Computed values

compound	space group	theory	result
K<sub>3</sub>LaNd<sub>2</sub>O<sub>6</sub>	C2/m	r2SCAN meta-GGA	shortest Nd–O bond length 2.41 angstrom; shortest La–O bond length 2.45 angstrom; shortest K–O bond length 2.81 angstrom
Pu<sub>2</sub>RhCu<sub>3</sub>	R-3m	r2SCAN meta-GGA	atomic volume 17 Å³ per atom
Th<sub>2</sub>FeB<sub>10</sub>	Pbam	r2SCAN meta-GGA	thorium 6d density of states at the Fermi energy per eV per thorium atom 0.29; thorium 5f density of states at the Fermi energy per eV per thorium atom 0.25; iron 3d density of states at the Fermi energy per eV per iron atom 0.87; boron 2p density of states at the Fermi energy per eV per boron atom 0.085
C<sub>15</sub>H<sub>13</sub>IN<sub>2</sub>OS	P-1	r2SCAN+rVV10	N 2p PDOS per atom integrated over occupied states 3.6; centre of gravity of the occupied N 2p states with respect to the top of the valence band -6.56 eV; S 3p PDOS per atom integrated over occupied states 4.3; centre of gravity of the occupied S 3p states with respect to the top of the valence band -1.56 eV; I 5p PDOS per atom integrated over occupied states 4.9; centre of gravity of the occupied I 5p states with respect to the top of the valence band -1.70 eV